HgIn2GaSnP5 in #20 was studied in r²SCAN+rVV10, where its magnetic moment per atom equals 0.00 μ_B/atom.
hexagonal Sb2Te in P-3m1 was studied in r²SCAN+D4, where its shear modulus equals 22 GPa and its elastic modulus equals 54 GPa.
the TiTa2W3Re4(10-10) surface in #166 was studied in r²SCAN, where its surface energy γ equals 3.61 J m-2.
Os5B6 in #194 was studied in r²SCAN, where its enthalpy of formation equals -0.27 eV atom⁻¹.
MgCdBe2S4 in #7 (carriers: electrons) was studied in HSE06 with spin-orbit coupling where it matters, over all directions, where its CBM effective mass equals 0.34 m₀.
Within HSE, InNb3O8 in P-1 is found to have a calculated bandgap of 1.74 eV.
Within r²SCAN+rVV10, Cs4ZnTe5 in #15 is found to have a bulk elastic modulus of 19 GPa.
Fe8AuB8 in #59 was studied in r²SCAN (remark: the magnetic order is undecided), where its magnetic moment per atom equals 0.91 μ_B/atom.
The (010) surface plane of strontium calcium orthosilicate (SrCaSiO4) in #14 was studied in r²SCAN, where its ionization potential (IP) equals 4.70 eV.
the Pt3Rh6Se16(001) surface in #10 (same orientation, cut at a different position) was studied in r²SCAN+rVV10, where its surface energy γ equals 0.47 J m-2.
Hf2Pd5Au in P4/mmm was studied in r²SCAN, where its bulk elastic modulus equals 186 GPa.
ZrNb5C6 in #12 was studied in r²SCAN, where its elongation of the Wulff shape equals 1, its equilibrium morphology flatness equals 1, its average surface energy of the equilibrium crystal shape equals 1.59 J m-2, its formation energy ΔEf for a 5 nm crystallite equals -0.533 eV atom⁻¹ and its sphericity Ψ of the equilibrium particle shape equals 0.81.